- Li2TlGaSe4 (Aem2): GGA-PBEsol energy relative to the I-4 order 27.71 meV/atom
- triclinic MgCdGe2As4 (P1): LDA (remark: doubtful: it includes the strain energy of another functional's geometry) energy relative to the I-4 order 0.483 meV/atom
- InGaAlTe4 (P-421m), P-4 order with 33% unlike pairs: r²SCAN (remark: doubtful: it includes the strain energy of another functional's geometry) energy relative to the I-4 order 7.682 meV/atom
- ZnGa2Po4 (Aem2): r²SCAN (remark: doubtful: it includes the strain energy of another functional's geometry) energy relative to the I-4 order 7.183 meV/atom
- orthorhombic Ga2Sn4BiAs (Aem2): SG4 (remark: doubtful: it includes the strain energy of another functional's geometry) energy relative to the I-4 order 7.714 meV/atom
- triclinic AgCuZnSnSe4 (P1): r²SCAN energy relative to the I-4 order -4.105 meV/atom
- AgZnCdTlS4 (Aem2): GGA-PBEsol energy relative to the I-4 order 4.059 meV/atom
- HgZnSn2Sb4 (Ama2): GGA-PBEsol energy relative to the I-4 order 20.08 meV/atom